r2SCAN with HSE06 band edges predicts that Mg on Ga's site in InGaO3 (space group R-3) (remark: further charges may be stable) has a spectral width of the emission at T = 300 K (e⁻ capture, initial q = 0) of 0.62 eV. r2SCAN with HSE06 band edges predicts that cerium on the yttrium site ($\mathrm{Ce_{Y}}$) in orthorhombic Mo3 O12 Y2 (space group Pba2) (4c (0.01, 0.19, 0)) has a luminescence band width at 300 K for capture of a hole by the defect with charge 0 of 0.67 eV. r2SCAN with HSE06 band edges gives lithium at an interstitial site ($\mathrm{Li_{i}}$) in monoclinic Bi2 O9 Se3 (space group P2$_1$/c) (remark: further charges may be stable) a luminescence band width at 300 K for capture of a hole by the defect with charge 0 of 0.82 eV. r2SCAN with HSE06 band edges predicts that a sulfur vacancy ($\mathrm{V_{S}}$) in cubic ZnS has a luminescence band width at 300 K for capture of a hole by the defect with charge +1 of 0.60 eV. r2SCAN with HSE06 band edges predicts that sulfur on the fluorine site ($\mathrm{S_{F}}$) in alpha-AlF$_3$ (remark: further charges may be stable) has a luminescence band width at 300 K for capture of a hole by the defect with charge -1 of 0.81 eV. r2SCAN with HSE06 band edges predicts that an oxygen vacancy ($\mathrm{V_{O}}$) in triclinic Sr$_2$B$_5$O$_9$(OH)·H$_2$O (space group P1) (site at 0.44 0.85 0.92, multiplicity 1, Wyckoff letter a) (remark: further charges may be stable) has a luminescence band width at 300 K for capture of a hole by the defect with charge 0 of 1.18 eV. HSE predicts that Li on Ca's site in Ca2GeO4 (space group Pnma) (site 4a at 0 0 0) (remark: further charges may be stable) has a spectral width of the emission at T = 300 K (e⁻ capture, initial q = 0) of 0.74 eV. r2SCAN with HSE06 band edges gives Li on Y's site in cubic Y2O3 (space group Ia-3) (site 8a at 0 0 0) a spectral width of the emission at T = 300 K (e⁻ capture, initial q = -1) of 0.66 eV. r2SCAN with HSE06 band edges predicts that Eu on Sb's site in Sb2O3 (space group Pccn) (remark: further charges may be stable) has a spectral width of the emission at T = 300 K (e⁻ capture, initial q = 0) of 0.47 eV. r2SCAN with HSE06 band edges predicts that nickel on the hafnium site ($\mathrm{Ni_{Hf}}$) in orthorhombic-I HfO$_2$ has a spectral width of the emission at T = 300 K (e⁻ capture, initial q = -1) of 0.58 eV. r2SCAN with HSE06 band edges gives Li on Ca's site in Ca4GeN4 (space group P21/c) (site 4e at 0.42 0.24 0.46) a spectral width of the emission at T = 300 K (e⁻ capture, initial q = 0) of 0.47 eV. r2SCAN with HSE06 band edges gives an aluminum-on-lithium antisite defect ($\mathrm{Al_{Li}}$) in rhombohedral Al3 Cs2 F12 Li1 (space group R$\bar{3}$m) (remark: further charges may be stable) a luminescence band width at 300 K for capture of a hole by the defect with charge 0 of 0.90 eV.